First-principles data

We ran DFT-HSE06 on a Se substitutional on O in Pb₂ZrTiO₆ [R3m] (Wyckoff 9b, coordination shell 1 × Ti and 1 × Zr, mean distance 2.05 Å) (remark: a lower state may be missing; a further charge may be stable) and found that its upper limit of the stable charge-state range is 6 e and its lowest stable net charge is 0.00 e.
We ran DFT-HSE06 on a P substitutional on O in α-NbO₂ [I4₁/a] (16f Wyckoff site, 3 Nb neighbours, mean distance 2.04 Å) (remark: a lower state may be missing; not checked against measurements) and found that its upper limit of the stable charge-state range is 1 e and its lowest stable net charge is -1 e.